Simulation summary

compound  space group  method  remark  E_form [eV/atom]
AuSi4  Ccce  DFT-PBEsol  -  0.17
Mn2SeTe  C222  MACE-MPA-0 (machine-learned potential)  doubtful  -0.28
Zr2GeSiO8  I-4  DFT-PBE  -  -2.80
SrSnHf2O6  Pmm2  MACE-MPA-0 (machine-learned potential)  -  -3.09
W2Nb2GeSi7  Pm  DFT-PBE  -  -0.36
Ti3Hf2C2N3  Imm2  WC  doubtful: it includes the strain energy of another functional's geometry  -1.49
PMN  P-3m1  SevenNet-l3i5 (machine-learned potential)  -  -2.02
Pb2TiSnO6  P4/mmm  DFT-r2SCAN  -  -2.11
MoReTe4  P-6m2  PET-OMAD-S (machine-learned potential)  doubtful: it includes the strain energy of another functional's geometry  0.01
FePtP  P-62m  AM05  doubtful: it includes the strain energy of another functional's geometry  -0.20
AuGaTe2  P-3m1  DFT (LDA)  doubtful: it includes the strain energy of another functional's geometry  -0.03
BiTaTe4  P-6m2  PET-OMAD-S (machine-learned potential)  doubtful: it includes the strain energy of another functional's geometry  -0.11